- Si2N2O in Cmc21, #36, defect pair of an O-on-N antisite defect and the N vacancy, defect charge -1, electron spin 1/2, point symmetry ~C1: HSE06 total spin population on the N atoms 0.20 electrons, total spin population on the O atoms 0.11 electrons, total spin population on the Si atoms 0.69 electrons
- alpha-quartz SiO2 in P3221, #154, defect pair of a F interstitial defect and a H interstitial defect, charge +1, spin 1/2, about C1 symmetry, nucleus: O with 2 Si at 1.60 to 1.63 Å, 2.45 Å from the atom with the most spin: r²SCAN on HSE06 geometries (remark: HSE06, which gave the structure, may spread the hole too far; in a test radical the isotropic part was over 25% off the all-electron value) isotropic hyperfine interaction with the oxygen-17 nucleus -5.07 MHz, ¹⁷O dipolar hyperfine coupling T (A∥ = a_iso + 2T) -14.4 MHz
- aqueous-phase [WO2(C6H5O3)(OH)(H2O)], distorted octahedral, singlet, ligand bound by 1 carbonyl O and 1 phenolic O; ligand, in any protonation state: maltolate: B3LYP-D4/C-PCM with no outer waters O–H distance for the bond involving the most positive hydrogen atom 0.972 Å, zero-point energy correction 384.3 kJ/mol, CN of W 6
- InGaZnO4 (amorphous, low density, 5.24 g/cm³), O atom (bonded to 2 In and 1 Ga at 1.85 to 2.17 Å), quenched structure 1, no defects: r²SCAN with semicore states (remark: such values missed their lab check; a learned potential made the glass) ¹⁷O quadrupole coupling C_Q (eQV_zz/h) 3.76 MHz
- amorphous In-Ga oxide (In:Ga = 3:1), O atom (bonded to 4 In; to 3 In without the defect; 2.66 Å from the defect) at an O vacancy holding two H (charge +2; as one H on metal and a hydroxyl; the missing O was bonded to 3 In; nearest metals In at 1.8 Å, In at 2.2 Å, In at 2.3 Å, In at 3.7 Å and In at 3.7 Å): LAK on r²SCAN geometries (remark: such values missed their lab check; a learned potential made the glass) ¹⁷O quadrupole coupling C_Q (eQV_zz/h) 1.14 MHz
- thermally driven molybdenum ALD on (110)-oriented Mo with (η5-C5H5)Mo(CO)3H, O2 and CH3OH dosed in that order, doses: 10 Pa for 2 s then 100 Pa for 10 s then 100 Pa for 10 s, with 5 s purges: a mean-field microkinetic model on optB88-vdW//rev-vdW-DF2 (worse than guessing on published processes) (remark: this model missed its lab check; the model has no sink for the precursor's carbon, so any that stays limits growth; saturation is unsure, as dense layers rebuild the surface; the window has gaps) lower limit of the ALD temperature window (scanned from 50 to 400 °C) 225 °C
- gaseous SiOF2⁻, doublet, anion of: difluorooxosilicon: ωB97X-D3(BJ) zero-point energy EZP 0.225 eV
- a Ga dangling bond (backed by three N) near the interface of SiO2 on the polar faces of Al0.25Ga0.75N, 0.6 Å into the Al0.25Ga0.75N from interface 1, the metal face, (0001), of Al0.25Ga0.75N against SiO2, total charge 0, reaction: Ga• + HCl → Ga-Cl + H: r²SCAN+rVV10 + transition-state theory with a kT/h prefactor (remark: one path at one site in one model; the released atom ends up bonded, not free; an end point may not be fully relaxed; may include a change elsewhere in the stack; more than one step, with one saddle converged; not checked against measurements) log10 of the backward rate constant in s⁻¹, including ZPE correction, at 125 °C 4.3, log10 of the backward rate constant in s⁻¹, including ZPE correction, at 400 °C 8.0
- amorphous In-Ga-Zn oxide (In:Ga:Zn = 2:2:1), In atom (bonded to 6 O; to 5 O without the defect; 3.72 Å from the defect) at interstitial H (charge -1; as H on metal; nearest metals Ga at 1.6 Å, In at 2.7 Å, Zn at 2.8 Å, In at 3.1 Å and Ga at 3.5 Å): r²SCAN (remark: not checked against measurements; a learned potential made the glass; usually not the lowest form at this charge; includes a lasting rearrangement of the glass; without the cell's charged background, about 0.2 eV higher per unit of positive charge; with the core hole its sign may differ) initial-state contribution to the In 1s binding energy shift from the average over In atoms in the defect-free film 0.21 eV, initial-state In 1s core-level shift (CLS) from the same atom's binding energy in the pristine structure -0.50 eV
- P21/c ZrO2 co-doped with 6.25% Gd and 3.12% Ce on the cation sublattice, charge-compensated by vacancies on 1.56% of O sites, relaxed lattice parameters and positions (zero stress), one Zr29Gd2CeO63 SQS, no configurational averaging: r²SCAN+rVV10 mean net Bader charge of Gd 2.20 e, mean net Bader charge of Zr 2.68 e, mean net Bader charge of Ce 2.38 e, mean net Bader charge of O -1.34 e
- C2H5-precovered Ru(0001) (5.9 C2H5 per nm²) with adsorbed H2, 1.02 nm² surface supercell: rev-vdW-DF2 (remark: this method missed its lab check on clean surfaces; a stray imaginary mode, so a lower structure may lie near; an adsorbed state may be short-lived; it may split as it lands; it binds differently on the clean surface) adsorption energy difference from the bare surface (positive if weaker) 0.45 eV
- m-HfO2, Mg atom occupying a Hf lattice site, total magnetic moment 1 μB for q = -1 and 0 μB for q = -2: r²SCAN (remark: one charge is never the lowest (negative U); such values missed their lab check) effective vibrational energy ħΩ of the charge -1 state along the -1/-2 configuration coordinate 21 meV, reorganisation energy λ for q = -2, starting at the q = -1 equilibrium geometry 0.98 eV, electron–phonon coupling strength (Huang–Rhys factor) in charge state -2, from the geometry of charge state -1 25, effective vibrational energy ħΩ of the charge -2 state along the -1/-2 configuration coordinate 33 meV, PL FWHM (0 K, electron capture, initial charge -1) 0.55 eV
- aqueous [Ag(OH)(H2O)], linear, singlet: B3LYP-D4/C-PCM with no outer waters Ag–OH distance 2.074 Å, Ag–OH2 bond length 2.181 Å
- fcc Cu Σ5 (001) twist grain boundary containing O, one solute per 0.64 nm² of boundary area: r²SCAN (remark: this method missed its lab check) minimum segregation energy over all sites, relative to an interstitial site in bulk Cu (negative if bound) -0.85 eV
- GaN(10-10), with one F on each top Ga and one H on each top N, band of the bend of NH bonded to three Ga (12 modes per cell), 1.0 nm² supercell: r²SCAN+rVV10 mean harmonic wavenumber weighted by IR intensity 982 cm-1, harmonic wavenumber after deuteration (H → D) 747 cm-1
- Si3N4 on (111)-oriented Si, N atom (bonded to 3 Si at 1.62 to 1.75 Å; 5.5 Å into the amorphous Si3N4 from the interface) in a stack: r²SCAN ΔSCF on HSE06 geometries (remark: atoms' shifts narrowly missed their lab check; one small model of the interface) nitrogen 1s binding energy minus its average over the interior of the amorphous Si3N4 layer 0.05 eV
- gas-phase dissociative ionization e⁻ + SiMe(NMe2)3 → Si(NMe2)3⁺ + CH3 + 2 e⁻: r²SCAN-D4//ωB97X-D3(BJ) (remark: not checked against measurements) Eth (thermochemical, 0 K) 8.58 eV
- gas-phase dissociative electron attachment e⁻ + Ga(CH2Ph)Cl2 → GaCl2⁻ + CH2Ph: ωB97M-V//ωB97X-D3(BJ) (remark: not checked against measurements) Eth (thermochemical, 0 K) -0.45 eV
- AlN, defect pair of a Ti atom occupying an Al lattice site and a H interstitial defect, charge 0, Cs symmetry, local vibrational mode: the 3rd highest of 3: r²SCAN Δω_harm (H→D at the defect) -331.8 cm-1, harmonic H/D frequency ratio with the defect's H replaced by D 1.357
- amorphous In-Ga-Zn oxide (In:Ga:Zn = 1:3:6), Ga atom (bonded to 4 O; 3.27 Å from the defect) at interstitial H (charge -1; as H on metal; nearest metals Ga at 1.6 Å, Zn at 2.1 Å, In at 2.7 Å, Zn at 3.2 Å and Ga at 3.3 Å): LAK on r²SCAN geometries (remark: such values missed their lab check; a learned potential made the glass; usually not the lowest form at this charge; includes a lasting rearrangement of the glass) ⁷¹Ga NMR quadrupolar coupling parameter C_Q -17.4 MHz
- ZrN in Fm-3m, interstitial Cl, Cl takes a site of N and pushes that atom out, under 1 bar each of HCl and H2, if no compound forms: PBEsol on rescaled r²SCAN geometries (remark: not checked against measurements; the small cell strains the interstitial, raising its energy) log10 of the equilibrium concentration of dissolved Cl in atoms per host atom at 100 °C -106.2, log10 of the equilibrium concentration of dissolved Cl in atoms per host atom at 400 °C -61.0, log10 of the equilibrium concentration of dissolved Cl in atoms per host atom at 800 °C -40.0
- Sr-Sn co-doped wurtzite AlN with 12.5% Sr and 12.5% Sn on the cation sites, relaxed lattice parameters and positions (zero stress), one Al36Sr6Sn6N48 SQS, no configurational averaging: PBEsol (remark: not checked against measurements) a-axis length 3.264 Å, c 5.215 Å
- third intermediate in the aqueous cleavage of the Si-N bond of Si(SiH3)(NH2)2-NHSiH3 (a cluster model of silicon-rich nitride) by water (helped by H3PO4), 3 further explicit waters, etchant at 1 mol/L, associative path; at this point: adduct: ωB97M-V/SMD//B3LYP-D4 Wiberg bond order between the central Si and the leaving N 0.45, intrinsic atomic orbital (IAO) charge on the Si center 1.35 e, intrinsic atomic orbital (IAO) charge of the departing nitrogen -0.95 e, Wiberg bond order (WBO) of the new silicon–oxygen bond 0.80
- O2* dissociation to 2 O* on acac/Ir(111) at 1.9 acac/nm², 1.61 nm² cell, acac: acetylacetonate: rev-vdW-DF2 (remark: this method missed its lab check on clean surfaces' barriers; an adsorbed state may be short-lived; the barrier may be too high, as the path starts above the reactants' lowest state) ETS − EIS, with the adsorbed reactant as initial state 0.34 eV